Simulation summary

We ran HSE on ordered W₀.₅Mo₀.₅S₁.₅Se₀.₅ (#156) and found that its calculated band gap is 0.87 eV.
When Al₇P₃Sb₄ (#44) is calculated with PBEsol+D3(BJ), the hole conductivity effective mass (directional harmonic mean) is 0.258 m_0.
When MoTeSe (P3m1) is calculated with rev-vdW-DF2, the ρ is 7.342 g/cc, the avg. NN distance r_NN is 2.619 angstrom, the unit-cell edge length a is 3.391 angstrom, the lattice parameter c is 6.872 angstrom and the average distance from the Mo site to its 6 nearest neighbors is 2.655 angstrom.
When Sn₅Si₆ (#15) (pressure: 4 GPa) is calculated with GGA-PBEsol, the calculated band gap is 0.00 eV.